Computed values

Crystal  Space group  Case  Functional  Remark  Result
Y5Zr3N8  R-3m  -  r2SCAN  -  300 K resistivity of 8-nm-wide square nanowires from r2SCAN, corrected for spin-orbit interaction where applicable 34.0 μΩ·cm; Drude momentum relaxation time of electrons at 300 K in r2SCAN, with any spin-orbit coupling correction included 10.5 fs; ρph(77 K) from Ziman's resistivity formula 0.88 μΩ·cm; ħω_p (r2SCAN, incl. any SOC correction) 5.56 eV; temperature coefficient of the phonon-limited resistivity at 300 K (r2SCAN, with any spin-orbit correction) 0.469 % per K; ratio of worst-direction to best-direction resistivity in r2SCAN, after any SOC correction 1.02
MgMn₂Si₂  #139  -  r2SCAN  -  D_calc 4.22 g/cc; energy above the convex hull of competing phases 137 meV/atom; cohesive energy (E_coh) 3.68 eV per atom; N(EF) 0.40 per eV per atom
SrTeO₄ (strontium tellurate)  #14  -  r2SCAN+rVV10  -  calculated smallest direct band-gap energy Eg,dir 3.21 eV
PbLa2O2  I4/mmm  -  r2SCAN+rVV10, for the best-conducting or the mean polarisation  -  lowest plasmon energy ħω_p (highest-conductivity or averaged polarization) 2.00 eV
NaZn₂GaTe₄  #82  -  r2SCAN  -  shear modulus 13 GPa; elastic modulus 36 GPa
SrCaPb  #62  -  r2SCAN  -  D_calc 5.20 g/cc; energy above the convex hull of competing phases -34 meV/atom; cohesive energy (E_coh) 3.00 eV per atom
ScHfGe4  Amm2  (102) surface  r2SCAN  -  E_surf 1.16 J m⁻²
ordered AuGaTe₁.₅Se₀.₅  #5  -  HSEsol  -  calculated bandgap energy 0.22 eV
PtZn₃  #139  (112) surface  r2SCAN  -  electron work function 4.74 eV
CrTa₂O₆  #14  -  r2SCAN+U  -  shear modulus 82 GPa; elastic modulus 213 GPa
Dy₃Cu₃Sb₄  #220  -  HSE06  4f levels left out  calculated bandgap energy 0.61 eV
Nd₃Au₃Bi₄  #220  -  r2SCAN+rVV10  4f moments left out  magnetic moment per atom 0.00 μB per atom
BaMn₂Si₂O₇  #15  -  r2SCAN+U  -  largest local moment 4.15 μ_B; magnetic polarization J 0.00 T; energy by which FM order is favored over the best competing order -18 meV per magnetic atom
mullite-type Bi₂Ga₄O₉  -  (021) surface  r2SCAN  -  E_surf 1.04 J m⁻²
BiOS  #139  (107) surface  r2SCAN+rVV10  may be polar  E_surf 0.69 J m⁻²
Sb4Se2S  R-3m  -  r2SCAN+D4  -  volume per atom 28.1 Å3/atom
Bi₂PdO₄  #130  -  AMSET without the carriers' screening of phonons (r2SCAN's bands fitted to HSE06's, with spin-orbit coupling)  -  AMSET-predicted Seebeck coefficient α at nh = 10¹⁹ cm⁻³ and T = 600 K 534 μV K⁻¹; polar optical phonon scattering rate of holes in the pure crystal at 600 K 401.4 per ps; AMSET-predicted p-type electrical conductivity at a carrier density of 10¹⁹ cm⁻³ and T = 600 K 5 S/cm
D022 TiAl3  I4/mmm  -  r2SCAN  -  width of the spectral range with hyperbolic behavior 0.00 eV; chroma C* 6; L* 79.4; a* value -5; CIELAB yellow-blue coordinate b* 2; lowest plasma energy Ep over electric-field directions 4.14 eV
KBa₃Bi₄O₁₂  #25  -  r2SCAN+rVV10  -  Drude plasma frequency for E ∥ a 3.55 eV; plasma frequency ωp along b 3.83 eV; c-axis plasma energy ħω_p 3.75 eV; maximum plasma frequency over all directions 3.83 eV
ordered In₀.₇₅Al₀.₂₅P  #215  bands: hse06, direction: fastest, kelvin: 600, field: 100, length: 50, alpha: 0.38  ensemble Monte Carlo (on r2SCAN's valleys corrected by HSE06, with an input set by hand)  with an input chosen by hand  600 K electron v_avg from x = 0 to 50 nm under an applied field of 100 kV/cm 2.65 10⁷ cm/s; longitudinal electron mobility (∥ E, Monte Carlo, 600 K) 910 cm2/V·s
MgGe(BO₃)₂  #148  -  r2SCAN  -  lattice thermal conductivity κa at 300 K from r2SCAN BTE calculations 22.30 W/m·K; r2SCAN lattice thermal conductivity κL in the b direction at 300 K from the phonon Boltzmann equation 22.30 W/m·K; κph ∥ c (300 K, BTE, r2SCAN) 13.15 W/m·K; mean free path above which phonons carry half of the heat at 300 K (Boltzmann transport, r²SCAN) 40.8 nm; κL (avg., isotopically pure, 300 K, r2SCAN-BTE) 20.24 W/m·K; Γ_4ph/Γ_total of heat-carrying phonons at 300 K (r2SCAN, BTE) 2.9 %
MgAl2Te4  I-4  start: r²SCAN  G0W0 from r2SCAN  -  minimum direct band gap Eg (G0W0 on r2SCAN) 3.54 eV; Eg,dir − Eg (G0W0 on r2SCAN) 0.00 eV
Sc₄PtZn₃  #47  -  r2SCAN  -  enthalpy of formation -0.66 eV per atom
Ta₆Mo₅Co  #71  (101) surface  r2SCAN  -  E_surf 3.14 J m⁻²